First-principles data

Task: estimate the r2SCAN meta-GGA result for a (211)-oriented surface of iron monoaluminide [Pm-3m, #221] (16.2 Å slab, relaxed in the 1×1 cell, a cut that shares one atomic plane's atoms between the two sides, with Al outermost on one side and Fe on the other, on the side cut with Al outermost, for the outermost Al atom) (remark: a lower, probably false magnetic state was set aside).
Answer: outward displacement from the ideal bulk position -0.05 Å, lateral displacement relative to the bulk-terminated position 0.54 Å, Bader effective charge Q 1.17 e and minimum Al-Fe distance 2.32 Å

Q: What does DFT (PBEsol) give for a kink in the [1-11]-directed step bounding the (110) terrace of nickel monoaluminide [Pm-3m, #221] (unreconstructed vicinal (6 5 -2) surface, kink spacing 8.3 Å, terrace width 7.7 Å, kink with 0.5 extra Al atoms relative to bulk and terraces, Ni atom with 11 neighbours within 2.98 Å)?
A: The outward displacement from the bulk position normal to the vicinal surface is 0.00 Å, the average change from bulk in the lengths of bonds to neighboring atoms is -0.3 % and the occupied d-band center relative to the Fermi level is -2.18 eV.

Q: What does r2SCAN meta-GGA give for the (100) surface of VC [Fm-3m] (16.6 Å slab, relaxed in the 1×1 cell, cut between atomic planes 2.07 Å apart, with V and C outermost on both sides, for the outermost C atom)?
A: The outward displacement from the ideal bulk position is 0.03 Å, the lateral displacement relative to the bulk-terminated position is 0.00 Å, the Bader effective charge Q is -1.50 e and the minimum C-V distance is 2.08 Å.

Q: What does r2SCAN meta-GGA give for a (10-10)-oriented surface of scandium [P6<sub>3</sub>/mmc, #194] (slab thickness 17.3 Å, 1×1 surface unit cell, geometry optimized, interplanar distance at the cut 1.92 Å, uppermost Sc atom) (remark: a lower, probably false magnetic state was set aside)?
A: The outward displacement from the ideal bulk position is -0.09 Å, the lateral displacement relative to the bulk-terminated position is 0.00 Å and the closest Sc–Sc separation is 3.202 Å.